DFT results

As measured, Si3Ta5 (P63/mcm) has a = 7.459, c = 5.215 Å (Mn5Si3 type).
Q: What does GGA-PBE give for Mn5Si3-type Si₃Ta₅?
A: The lattice parameter along the a axis is 7.520 Å and the c-axis length is 5.271 Å.

Task: estimate the r²SCAN result for a substitutional N impurity at the S site (NS) in ordered Mg₀.₅Zn₀.₅S₀.₂₅Se₀.₇₅ in P3m1, no. 156 (1 in 4).
Answer: energy of substitution 3.57 eV

Task: estimate the HSE03 result for BaO₉Pb₂Ti₃ in P3m1, no. 156 (remark: doubtful: it includes the strain energy of another functional's geometry).
Answer: formation energy referenced to the R3m phases of BaTiO₃ and PbTiO₃ 3.390 meV/atom

Task: estimate the GGA-PBEsol result for a substitutional Na impurity at the Li site (NaLi) in rock-salt HLi (1 in 27).
Answer: energy of substitution 0.93 eV

Experiment gives bulk Ga2O3 (β, C2/m) a smallest direct gap of 4.9 eV (ARPES).
Q: What does HSE06@PBE give for the (100) surface of β-Ga2O3 in C2/m (6.1 Å film)?
A: The calculated Eg^dir is 3.686 eV.

Q: What does vdW-DF-cx give for a substitutional Si impurity at the Al site (SiAl) (site 7 of 7) in Al₄W in P1, no. 1 (1 in 24) (remark: doubtful: it includes the strain energy of another functional's geometry)?
A: The energy of substitution is -0.13 eV.

Task: estimate the HSE06 result for a neutral Al-site vacancy (VAl) (site 6 of 7) in ordered Ga₀.₁₂₅Al₀.₈₇₅N in Cm, no. 8 (32-atom cell) (remark: doubtful: the moment doesn't fit the electron count, so bands are partly filled on this k-mesh).
Answer: calculated largest gap near EF 2.211 eV, calculated energy gap between occupied and unoccupied states 0.000 eV, net magnetic moment of the simulation cell (spin only) 2 μ_B and maximum atom-resolved spin moment 0.528 μ_B

Task: estimate the GGA-PBEsol result for a (10-10)-oriented film of MgO (about 12 Å thick).
Answer: electron affinity χ 2.19 eV

Task: estimate the HSE06 result for a neutral As-site vacancy (VAs) in AsB₂Sb in P-4m2, no. 115 (32-atom cell) (remark: doubtful).
Answer: calculated largest gap near EF 0.319 eV and net magnetic moment of the simulation cell (spin only) 1 μ_B

Task: estimate the GGA-PBE result for Al6AsP2Sb3 in P31m (remark: doubtful: the gap is so narrow that the bands may be inverted).
Answer: CBM effective mass 0.13 m₀

Task: estimate the PBE+D3(BJ) result for HfSn3Se8 in P-3m1.
Answer: polycrystalline shear modulus in the Voigt-Reuss-Hill approximation 18.68 GPa, E_Hill 47.40 GPa, elastic stiffness constant C11 96.11 GPa, elastic stiffness constant C12 30.36 GPa, elastic stiffness constant C13 17.27 GPa and elastic stiffness constant C33 32.75 GPa

Q: What does LDA give for the (110) surface plane of BN in F-43m, no. 216 (6.4 Å film)?
A: The ionization potential (IP) is 6.86 eV.